Computed values

r2SCAN+rVV10 run on silanol-terminated SiO2 (α-cristobalite, (101) face) with 4.9 single ≡Si–OH sites per nm², O atom (in C6H20Hf2N3O3; bonded to H and 2 Hf) of the adsorbed product of the step Hf-O-H* + Hf(NMe2)4 → Hf-O-Hf(NMe2)3* + HNMe2 (earlier: HfCl4 binds at O-H and loses Cl as HCl, then H2O replaces the grafted group's Cl with OH, releasing HCl (three times)), adsorbate coverage of 0.61 per nm² (remark: the product may have lower forms) finished: oxygen–hydrogen bond length = 0.96 Å, smallest bond length d(O–Hf) = 2.03 Å, max. O-Hf bond distance = 2.34 Å, Δz above the uppermost heavy atom of the adsorbate-free surface = 2.5 Å